Simulation summary

1. zinc-blende GeSi (F-43m), Zr on Si's site, ordered model, neutral, Zr relaxed off the site: HSE06 (partly with r2SCAN force constants) + T-matrix (remark: not checked against measurements; from a small supercell, whose images affect the defect strongly; the real, disordered material conducts heat much less well) ν_res, lowest resonant scattering frequency of phonons, sharp or broad, from phase shifts 2.1 THz
2. 4H-SiC (P63mc), Ga on C's site, 4H polytype, hexagonal (h) C site, charge +1, 2 unpaired electrons: r2SCAN + T-matrix (remark: not checked against measurements; the defect's scattering is probably a little low; a charged defect's resonance can depend on the cell's size; leaves out scattering by the defect's spin or reorientation) ν_res, lowest resonant scattering frequency of phonons, sharp or broad, from phase shifts 4.2 THz
3. wurtzite aluminium nitride (P63mc, #186), Na at an interstitial site (Na(i)), q = +1: HSE06 (partly with r2SCAN force constants) + T-matrix (remark: not checked against measurements; the defect's scattering is probably a little low; a charged defect's resonance can depend on the cell's size) ν_res, lowest resonant scattering frequency of phonons, sharp or broad, from phase shifts 7.1 THz
4. diamond cubic elemental silicon, Mo at a substitutional site (Mo(Si)), neutral defect with 2 unpaired electrons: r2SCAN + T-matrix (remark: not checked against measurements; leaves out scattering by the defect's spin or reorientation) ν_res, lowest resonant scattering frequency of phonons, sharp or broad, from phase shifts 2.6 THz